Computed values

## GeI<sub>2</sub>La<sub>2</sub> (C2/m)
PET-OMAD-S+D3(BJ) (machine-learned potential) results
G<sub>VRH</sub>: 8.21 GPa
Young's modulus (Voigt–Reuss–Hill average): 22.44 GPa
Voigt-Reuss-Hill Poisson ratio ν<sub>VRH</sub>: 0.366

## Pd2Cd3HgAl2 (Pm)
MACE-MPA-0 (machine-learned potential) results
G<sub>VRH</sub>: 18.67 GPa
Young's modulus (Voigt–Reuss–Hill average): 50.30 GPa
highest Γ-point phonon frequency of the simulation cell: 274.1 cm^-1
energy of mixing ΔE<sub>mix</sub> (reference states: PdCd<sub>2</sub>Al and PdHg<sub>2</sub>Al, both in space group Pm): 11.89 meV/atom
Voigt-Reuss-Hill Poisson ratio ν<sub>VRH</sub>: 0.347
longitudinal sound speed in the polycrystalline material: 3.053 km s⁻¹

## Co<sub>2</sub>Fe<sub>2</sub>Mn (C2/m)
MEAM (force field) results
G<sub>VRH</sub>: 49.76 GPa
Young's modulus (Voigt–Reuss–Hill average): 137.3 GPa

## LaS<sub>3</sub>Sc<sub>2</sub> (Immm)
SevenNet-l3i5 (machine-learned potential) results
G<sub>VRH</sub>: 35.16 GPa
Young's modulus (Voigt–Reuss–Hill average): 94.04 GPa
highest Γ-point phonon frequency of the simulation cell: 330.8 cm^-1
energy of mixing ΔE<sub>mix</sub> (reference states: LaS and ScS, both in space group Fm-3m): 32.91 meV/atom
Voigt-Reuss-Hill Poisson ratio ν<sub>VRH</sub>: 0.337
longitudinal sound speed in the polycrystalline material: 5.684 km s⁻¹

## PdPt3Se8 (R-3)
MACE-MPA-0 (machine-learned potential) results
G<sub>VRH</sub>: 29.14 GPa
Young's modulus (Voigt–Reuss–Hill average): 78.76 GPa
highest Γ-point phonon frequency of the simulation cell: 180.3 cm^-1
energy of mixing ΔE<sub>mix</sub> (reference states: PdSe<sub>2</sub> and PtSe<sub>2</sub>, both in space group Pa-3): -2.002 meV/atom
Voigt-Reuss-Hill Poisson ratio ν<sub>VRH</sub>: 0.351
longitudinal sound speed in the polycrystalline material: 3.729 km s⁻¹

## NaLiTaNbO6 (R3)
SevenNet-0 (machine-learned potential) results
G<sub>VRH</sub>: 49.64 GPa
Young's modulus (Voigt–Reuss–Hill average): 126.2 GPa
elastic constant C<sub>11</sub>: 163.4 GPa
elastic constant C<sub>12</sub>: 45.94 GPa
elastic constant C<sub>13</sub>: 56.70 GPa
elastic constant C<sub>33</sub>: 186.2 GPa

## In4Ga4As4BiSb3 (R3m)
PET-OMat-S (machine-learned potential) results
G<sub>VRH</sub>: 25.26 GPa
Young's modulus (Voigt–Reuss–Hill average): 63.64 GPa
elastic constant C<sub>11</sub>: 83.96 GPa
elastic constant C<sub>12</sub>: 29.35 GPa
elastic constant C<sub>13</sub>: 20.02 GPa
elastic constant C<sub>33</sub>: 90.74 GPa

## cubic perovskite CsF<sub>3</sub>Pb
PBE results
G<sub>VRH</sub>: 15.69 GPa
Young's modulus (Voigt–Reuss–Hill average): 41.51 GPa
elastic constant C<sub>11</sub>: 79.00 GPa
elastic constant C<sub>12</sub>: 18.95 GPa
elastic constant C<sub>44</sub>: 9.85 GPa
Voigt-Reuss-Hill Poisson ratio ν<sub>VRH</sub>: 0.322

## CaO<sub>6</sub>Sn<sub>2</sub>Sr (Fm-3m)
rigid-ion Morse (force field) results
G<sub>VRH</sub>: 93.62 GPa
Young's modulus (Voigt–Reuss–Hill average): 234.3 GPa
highest Γ-point phonon frequency of the simulation cell: 911.1 cm^-1
Voigt-Reuss-Hill Poisson ratio ν<sub>VRH</sub>: 0.251
longitudinal sound speed in the polycrystalline material: 6.973 km s⁻¹
polycrystalline shear wave velocity: 4.019 km s⁻¹

## TiGeCSi (P3m1)
MACE-MPA-0 (machine-learned potential) results
remark: doubtful: it relaxed to a cell whose proportions differ from the given one's by over 8%
G<sub>VRH</sub>: 29.38 GPa
Young's modulus (Voigt–Reuss–Hill average): 80.67 GPa
elastic constant C<sub>11</sub>: 158.2 GPa
elastic constant C<sub>12</sub>: 102.0 GPa
elastic constant C<sub>13</sub>: 80.20 GPa
elastic constant C<sub>33</sub>: 126.3 GPa

## B<sub>3</sub>CCr<sub>3</sub>V (Amm2)
PET-OMat-S (machine-learned potential) results
G<sub>VRH</sub>: 202.1 GPa
Young's modulus (Voigt–Reuss–Hill average): 494.2 GPa
Voigt-Reuss-Hill Poisson ratio ν<sub>VRH</sub>: 0.223
longitudinal sound speed in the polycrystalline material: 9.517 km s⁻¹
polycrystalline shear wave velocity: 5.686 km s⁻¹
Debye temperature Θ<sub>D</sub> from the average sound velocity: 923.6 K

## GeN<sub>8</sub>Si<sub>4</sub>Sn (Pm)
PET-OMat-S (machine-learned potential) results
G<sub>VRH</sub>: 81.63 GPa
Young's modulus (Voigt–Reuss–Hill average): 210.9 GPa
highest Γ-point phonon frequency of the simulation cell: 1032 cm^-1
energy of mixing ΔE<sub>mix</sub> (reference states: GeSi<sub>5</sub>N<sub>8</sub> and GeSn<sub>5</sub>N<sub>8</sub>, both in space group Pm): 63.91 meV/atom
Voigt-Reuss-Hill Poisson ratio ν<sub>VRH</sub>: 0.292
empirically predicted hardness H<sub>V</sub>: 12.33 GPa

## O<sub>6</sub>PbSr<sub>2</sub>Zr (Fm-3m)
MACE-MPA-0+D3(BJ) (machine-learned potential) results
G<sub>VRH</sub>: 69.11 GPa
Young's modulus (Voigt–Reuss–Hill average): 178.4 GPa
elastic constant C<sub>11</sub>: 271.1 GPa
elastic constant C<sub>12</sub>: 77.43 GPa
elastic constant C<sub>44</sub>: 55.01 GPa
highest Γ-point phonon frequency of the simulation cell: 781.9 cm^-1

## Al<sub>2</sub>As<sub>2</sub>CsO<sub>7</sub>Rb (Imm2)
MACE-MPA-0 (machine-learned potential) results
G<sub>VRH</sub>: 19.57 GPa
Young's modulus (Voigt–Reuss–Hill average): 51.10 GPa
highest Γ-point phonon frequency of the simulation cell: 864.8 cm^-1
energy of mixing ΔE<sub>mix</sub> (reference states: Cs<sub>2</sub>Al<sub>2</sub>As<sub>2</sub>O<sub>7</sub> and Rb<sub>2</sub>Al<sub>2</sub>As<sub>2</sub>O<sub>7</sub>, both in space group Imm2): -0.797 meV/atom
Voigt-Reuss-Hill Poisson ratio ν<sub>VRH</sub>: 0.305
longitudinal sound speed in the polycrystalline material: 4.411 km s⁻¹

## CdMg<sub>9</sub>O<sub>12</sub>Zn<sub>2</sub> (C2/m)
MACE-MPA-0 (machine-learned potential) results
G<sub>VRH</sub>: 86.39 GPa
Young's modulus (Voigt–Reuss–Hill average): 217.1 GPa
highest Γ-point phonon frequency of the simulation cell: 582.2 cm^-1
energy of mixing ΔE<sub>mix</sub> (reference states: Mg<sub>3</sub>ZnO<sub>4</sub> and Mg<sub>3</sub>CdO<sub>4</sub>, both in space group R-3m): 9.417 meV/atom

## Cd<sub>2</sub>Ga<sub>3</sub>InO<sub>8</sub> (R-3m)
SevenNet-l3i5 (machine-learned potential) results
G<sub>VRH</sub>: 50.15 GPa
Young's modulus (Voigt–Reuss–Hill average): 135.3 GPa
elastic constant C<sub>11</sub>: 220.7 GPa
elastic constant C<sub>12</sub>: 107.5 GPa
elastic constant C<sub>13</sub>: 104.2 GPa
elastic constant C<sub>33</sub>: 278.0 GPa